- RbIrS2 (R3m), start: r²SCAN: GW (G₀W₀@r²SCAN) theoretical band gap 2.18 eV
- H1 Li2 N1 (P21/m): r²SCAN+D3 density 1.59 g/cm³, energy above competing phases 20 meV/atom; vs measured: H1 Li2 N1 (phase not stated): density = 1.48 g/cm³
- Ca3 O7 Ti2 (Cmc21), gap: G0W0: the Bethe-Salpeter equation (on r²SCAN's bands) binding energy of the lowest singlet exciton by the Bethe-Salpeter equation 0.519 eV, height of the first bright exciton above the lowest singlet 102 meV, separation of the lowest singlet from the first that isn't dark 34 meV, total oscillator strength of the first bright exciton 0.20 per nm³, best-polarised oscillator strength of the first bright exciton 0.6 per nm³, height of the lowest singlet exciton above the lowest triplet 16.3 meV
- ordered Mg0.5Zn0.5O (P4/mmm): r2SCAN meta-GGA net moment 0.00 μB/atom
- Cs3 Ge4 Pt1 (P42/mcm): r²SCAN+rVV10 density 4.72 g/cm³, energy above competing phases 177 meV/atom, cohesive energy 3.28 eV/atom, states at Fermi level 0.35 per eV per atom
- Ge2 Pt1 (Pnnm): r2SCAN meta-GGA share of sunlight that a flat surface absorbs 50 %, plasmonic quality −ε1/ε2 at 633 nm 0.00, reflectance at 633 nm 41 %, transmittance of daylight through a film 10 nm thick 28 %, contrast of the reflectance between polarisations at 633 nm 11 points, ratio of the second-greatest to the greatest of the three principal plasma energies 0.75
- Ca1 Na1 O4 V1 (Cmcm): PBEsol, of the electrons alone, at long wavelengths refractive index 1.835, birefringence 0.034
- C2 N4 Th1 (P4/mmm): HSE06 hybrid DFT theoretical band gap 1.80 eV